compound  method  remark  result
LaCu$_2$(10$\bar{1}$1)/lanthanum disilicate (001) interface  r2SCAN+rVV10  this method failed a lab check: work of separation  work of separation 1.04 J m⁻²
cobalt monogermanide (001)/hexagonal cadmium sulfide (10$\bar{1}$0) interface  r2SCAN+rVV10  this method failed a lab check: work of separation  work of separation 1.65 J m⁻²
tungsten mononitride (10$\bar{1}$0)/Co$_2$FeAl(100) interface  r2SCAN+rVV10  -  work of separation 3.10 J m⁻²; minimum atom–atom distance between film and substrate 1.84 Å; Φ(WN) − Φ(Co$_2$FeAl) 0.82 eV
PaAs$_2$(001)/lanthanum oxychloride (001) interface  r2SCAN+rVV10  this method failed a lab check: work of separation  work of separation 0.94 J m⁻²
tantalum disilicide (10$\bar{1}$0)/ruthenium ditelluride (110) interface  r2SCAN+rVV10  this method failed a lab check: work of separation  work of separation 2.60 J m⁻²
gadolinium tantalate (001)/hafnium oxide (010) (Pbca) interface  r2SCAN+rVV10  -  work of separation 2.98 J m⁻²; minimum atom–atom distance between film and substrate 2.02 Å; interface dipole -0.07 eV
trigonal silicon nitride (10$\bar{1}$0)/gadolinium tantalate (001) interface  r2SCAN+rVV10  -  work of separation 2.63 J m⁻²; minimum atom–atom distance between film and substrate 1.60 Å; interface dipole 1.63 eV
P63/mmc La(0001) on P-3m1 HfS2(0001)  r2SCAN+rVV10  this method failed a lab check: work of separation  work of separation 2.31 J m⁻²
nickel(001) in contact with yttrium tantalate (010)  r2SCAN+rVV10  this method failed a lab check: a work of adhesion's change between two substrates  work of separation 1.13 J m⁻²; work of adhesion (lesser of the work of separation and twice the metal surface energy) 1.13 J m⁻²; Young's contact angle 128 degrees
zirconium disilicide (010)/bismuth(01$\bar{1}$2) interface  r2SCAN+rVV10  -  work of separation 1.72 J m⁻²; minimum atom–atom distance between film and substrate 2.80 Å; Φ(ZrSi$_2$) − Φ(Bi) 0.17 eV
P63/mmc PtSb(10-10) on Pnma PdSi(011)  r2SCAN+rVV10  -  work of separation 1.88 J m⁻²; minimum atom–atom distance between film and substrate 2.35 Å; Φ(PtSb) − Φ(PdSi) -0.17 eV
chromium monoboride (021)/dicobalt silicide (001) interface  r2SCAN+rVV10  -  work of separation 5.82 J m⁻²; minimum atom–atom distance between film and substrate 1.86 Å; Φ(CrB) − Φ(Co$_2$Si) 0.59 eV
Fm-3m NaCl(110) on P63/mmc SrAgP(10-10)  r2SCAN+rVV10  -  work of separation 0.32 J m⁻²; minimum atom–atom distance between film and substrate 2.83 Å; interface dipole -1.50 eV
InGaN$_2$(010) [wurtzite (10-10)]/zinc silicon nitride (010) interface  r2SCAN+rVV10  -  work of separation 2.38 J m⁻²; minimum atom–atom distance between film and substrate 1.79 Å; interface dipole -0.43 eV
CaTa$_4$O$_{11}$(11$\bar{2}$0)/calcium magnesium nitride (0001) interface  r2SCAN+rVV10  -  work of separation 2.10 J m⁻²; minimum atom–atom distance between film and substrate 1.92 Å; interface dipole 2.89 eV
germanium(100)/barium sulfide (100) interface  r2SCAN+rVV10  -  work of separation 0.55 J m⁻²; minimum atom–atom distance between film and substrate 2.39 Å; interface dipole 1.30 eV